Computed values

crystal; case; method; remark; ε(0/-1) − E_VBM, Si0.75Ge0.25 [eV]; distance below the Si0.75Ge0.25 CBM of the Fermi level at which charge states 0 and -1 have equal formation energy [eV]; Et − Ev (0/-1), a-SiO2 [eV]; thermodynamic transition level (0/-1), energy below the conduction band minimum of amorphous SiO2 [eV]
Si vacancy near the interface between SiO2 and relaxed Si0.75Ge0.25(001); d_int = 3.8 Å in Si0.75Ge0.25 (interface #1), 1NN shell: 1 Ge, 3 Si; HSE; "one site in one model; one charge is only metastable; includes a wider rearrangement of the stack; the defect moves or rebonds away from this site; not converged with the cell's size; this method missed its lab check"; 1.25; -0.24; 5.41; 2.06